Simulation summary

Calculations on the aqueous cleavage of the Si-O bond of Si((CH2)3NH2)(OH)2-OSiH3 (a cluster model of a low-k film or a silane's monolayer) by water (helped by H3PO4) (3 added explicit waters, c(etchant) = 1 mol/L, along the associative path) with ωB97M-V/SMD//B3LYP-D4 (remark: this method missed its lab check) yield a Gibbs energy of the reactant complex relative to the separated reactants (25 °C) of -26.3 kJ/mol, a Gibbs energy of the intermediate relative to the separated reactants (adduct, 25 °C) of 35.0 kJ/mol, a Gibbs energy of the second transition state relative to the separated reactants (Si-O breaks and H transfer, 25 °C) of 39.3 kJ/mol and a Gibbs energy of the product complex relative to the separated reactants (25 °C) of -17.8 kJ/mol. With ωB97M-V/C-PCM//B3LYP-D4, we obtain for the aqueous cleavage of the Si-O bond of Si(OH)2F-OSiH3 (a cluster model of SiO2) by OH⁻ (4 further explicit waters, etchant at 1 mol/L, associative path) (remark: this method missed its lab check) a Gibbs energy barrier at 25 °C (largest rise from the reactants or any minimum reached first) of 50.5 kJ/mol and a log10 of the Eyring rate per bond in s⁻¹ (25 °C, 1 mol/L of etchant) of 3.9. Calculations on aqueous In-N scission with HF₂⁻ as the etching species (In(OH)₂(H₂O)-NHIn(OH)₂(H₂O) cluster for InN) (1 M etchant, 3 more waters treated explicitly, bond from the metal to the incoming group forms first) with r²SCAN-D4/SMD//B3LYP-D4 (remark: this method missed its lab check; includes the metal's uptake of water; the metal may hold too few waters; forms with a further bridge, which can be much lower, were left out) yield a Gibbs energy of the reactant complex relative to the separated reactants (25 °C) of -61.8 kJ/mol, a Gibbs energy of the second transition state relative to the separated reactants (In-F forms, 25 °C) of -51.3 kJ/mol and a Gibbs energy of the third transition state relative to the separated reactants (In-N breaks, 25 °C) of -20.1 kJ/mol. With DFT-r2SCAN, we obtain for a free-standing 0.73 nm thick (110) film of Ta2Si [I4/mcm] (7 atomic layers, both faces Ta-terminated and cut 0.75 Å above the next Si layer, 300 K, current along [001]) (remark: not checked against measurements) a ballistic conductance per width of 5.59 G₀/nm, a ballistic conductance per cross-sectional area of 0.595 ×10¹⁵ S/m², a ratio to the bulk's ballistic conductance per area of 1.15 and a ratio to the bulk's conductivity (at the same constant relaxation time) of 1.08. With G0W0@ωB97X-D3(BJ)//ωB97X-D3(BJ), we obtain for gaseous SnMe(OH)3 (name: trihydroxo(methyl)tin) (remark: not checked against measurements) a binding energy of occupied level 8 (counted from the highest, with levels of like energy grouped) of 17.9 eV, a binding energy of occupied level 9 (counted from the highest, with levels of like energy grouped) of 23.2 eV and a binding energy of occupied level 10 (counted from the highest, with levels of like energy grouped) of 30.3 eV. With r²SCAN+rVV10, we obtain for a Ti atom (in Cl3Ti; bonded to 3 Cl, and to 3 Ir of the surface) of the adsorbed product of the step TiCl4 → TiCl3* + Cl* on bare Ir(111) (coverage 0.98 per nm²) (remark: the product may have lower forms) a shortest bond length Ti-Cl of 2.20 Å, a longest bond length Ti-Cl of 2.30 Å, a shortest bond length Ti-Ir (to the surface) of 2.36 Å, a longest bond length Ti-Ir (to the surface) of 2.94 Å and a height above the adsorbate-free surface's top heavy atom of 2.2 Å. With DFT-r2SCAN, we obtain for an O atom (bonded to 2 In and 1 Ga at 1.87 to 2.21 Å) in amorphous In-Ga-Zn oxide (In:Ga:Zn = 2:1:3) (defect-free, quenched sample 6) (remark: such values missed their lab check; a learned potential made the glass) a quadrupole coupling C_Q of ¹⁷O of 4.94 MHz and a field-gradient asymmetry η of 0.18. With r²SCAN on HSE06 geometries, we obtain for Zr-site Y in zircon (ZrSiO₄) (charge 0, spin 1/2, about C1 symmetry, nucleus: Zr with 8 O at 2.06 to 2.31 Å, 2.13 Å from the atom with the most spin) (remark: the defect's images may have set the spin's place; the isotropic part lacks core polarization; in a test radical the isotropic part was over 25% off the all-electron value) an axial ⁹¹Zr hyperfine coupling b (A∥ = a + 2b) of 0.49 MHz. Calculations on AlN(101̄0) terminated by one NH₂ per top Al and one H per top N, after NH₂→Br substitution of 1.1 per nm² (lateral cell area of 0.93 nm²) with HSE06//r²SCAN+rVV10 yield a highest occupied level of the slab's upper half (relative to vacuum) of -6.26 eV and a lowest unoccupied level of the slab's upper half (relative to vacuum) of -1.16 eV. Calculations on a Ga atom (bonded to 5 O; 3.50 Å from the defect) at an O vacancy holding two H (charge +2; as one H on metal and a hydroxyl; the missing O was bonded to 3 Ga; nearest metals Ga at 1.7 Å, Ga at 2.1 Å, Ga at 2.9 Å, Ga at 3.3 Å and Ga at 3.4 Å) in amorphous-phase Ga₂O₃ with DFT-r2SCAN (remark: not checked against measurements; a learned potential made the glass; without the cell's charged background, about 0.2 eV higher per unit of positive charge; with the core hole its sign may differ) yield an initial-state Ga 1s binding-energy shift (relative to its element's mean in the defect-free film) of -0.14 eV and an initial-state Ga 1s binding-energy shift (relative to the same atom without the defect) of 0.11 eV. Calculations on the bond-breaking step that turns adsorbed SiH₂Cl into adsorbed SiHCl plus hydrogen adatom on Si/Ti-terminated Ti₅Si₃(0001) with harmonic transition-state theory on RPBE//rev-vdW-DF2 (remark: the program warned about an electronic state) yield a log10 of the forward rate constant in s⁻¹ (200 °C) of 7.8, a log10 of the forward rate constant in s⁻¹ (300 °C) of 8.7, a log10 of the forward rate constant in s⁻¹ (400 °C) of 9.4 and a log10 of the backward rate constant in s⁻¹ (300 °C, per site at unit coverages) of 2.2. Calculations on the third transition state in the aqueous cleavage of the Si-O bond of Si(OSiH₃)₃-OH (a cluster model of SiO₂) by water (helped by NH₃) (3 further explicit waters, etchant at 1 mol/L, associative path; at this point: H transfer) with B3LYP-D4/C-PCM yield a Si-O distance (bond to the leaving group) of 1.904 Å and a magnitude of the imaginary frequency of 554 cm-1. Calculations on zinc sulphide (ZnS) [P6₃mc, No. 186] (B4 structure, tensile axis ∥ [101̄0], uniaxial stress state) with DFT-PBEsol yield a true tensile stress (at 15% tensile strain) of 12.1 GPa, a true tensile stress (at 16.2% tensile strain) of 12.4 GPa, a true tensile stress (at 16.9% tensile strain) of 12.5 GPa, a true tensile stress (at 17.5% tensile strain) of 12.4 GPa, a true tensile stress (at 18.8% tensile strain) of 12.0 GPa and a true tensile stress (at 20% tensile strain) of 9.57 GPa. Calculations on a Zn atom (bonded to 5 O; to 4 O without the defect; 3.82 Å from the defect) at interstitial H (charge +1; as a hydroxyl; nearest metals In at 2.6 Å, In at 2.6 Å, In at 2.7 Å, Zn at 2.8 Å and Zn at 2.9 Å) in amorphous In-Zn oxide (In:Zn = 2:1) with LAK on r²SCAN geometries (remark: such values missed their lab check; a learned potential made the glass) yield a quadrupole coupling C_Q of ⁶⁷Zn of -19.8 MHz. Calculations on the reaction CH3CH(CH3)OH* → CH3C(CH3)OH* + H* on Rh(111) precovered with 6.0 Cl per nm² (1.01 nm² cell) with optB88-vdW//rev-vdW-DF2 (remark: the same calculation in rev-vdW-DF2 missed its lab check on clean surfaces' barriers; the barrier may be too high, as the path starts above the reactants' lowest state; the barrier may be too low, as DFT didn't follow the whole path; any barrier to entering the layer is left out) yield an energy of the transition state relative to the gas-phase reactant of 0.06 eV. With DFT-r2SCAN, we obtain for a complex of Hf-site Sc and Hf-site Y in monoclinic hafnia (charge state 0) a Bader charge of Hf (one atom 4.4 Å from the defect's centre) of 2.65 e and a Bader charge of O (one atom 4.7 Å from the defect's centre) of -1.33 e.